Computed values

r²SCAN predicts that the (10-10) surface of ScGaN2 [R-3m] (5.4 Å film) has an electron affinity of 2.44 eV.
PBE predicts that the (11-20) surface of wurtzite CdSe [P63mc] (8.6 Å film) has an electron affinity of 4.24 eV. Experimentally, CdSe (wurtzite, P63mc) has an electron affinity of 4.95 eV (300 K).
PBEsol gives the (110) facet of thortveitite-type YDS (16.3 Å film) an electron affinity of 2.15 eV.
r2SCAN+D3(BJ) gives a sheet of GaS [P-6m2] (2 layers) an electron affinity of 3.85 eV.
HSE06@PBE predicts that the (100) surface of KMgSb [P4/nmm] (19.4 Å film) has an electron affinity of 2.41 eV.
r2SCAN+D3(BJ) predicts that a two-dimensional crystal of 2H-tin(IV) sulfide [No. 164] (4 layers) has an electron affinity of 5.15 eV. As measured, SnS2 (P-3m1) has an electron affinity of 4.24 eV.
r2SCAN+D3(BJ) predicts that a sheet of I-Cu2WS4 [I-42m] (2 layers) has an electron affinity of 4.14 eV.
LDA gives the (110) facet of rock-salt lead(II) telluride (11.4 Å film) an electron affinity of 4.56 eV. When PbTe (cubic, Fm-3m) is measured, the electron affinity is 4.6 eV (298 K).
PBEsol gives a sheet of HfSn3Se8 an electron affinity of 5.73 eV.
PBEsol predicts that the (11-20) facet of ordered Sc0.5In0.5N [No. 156] (8.9 Å film) has an electron affinity of 3.41 eV.
LDA gives a film, in (100) orientation, of Ga2Al2P3Cl3 (about 10 Å thick (on the ordered crystal's own axes), with N for the outermost P) an electron affinity of 4.63 eV.
HSE06@PBE gives the (100) facet of ordered Ge0.5Si0.5O2 [No. 113] (6.5 Å film) an electron affinity of 4.98 eV.